Computed values

r2SCAN+rVV10 predicts that initially bare anatase TiO2(101), after adsorbing 5.2 HCl per nm² (1.16 nm² cell) (remark: from a provisional projection) has a mean ICOHP of the intact back bonds to Ti before the modification (surface O bonded to 1 H of the added atoms) of -5.92 eV and a mean ICOHP of the intact back bonds to Ti after the modification (surface O bonded to 1 H of the added atoms) of -3.81 eV.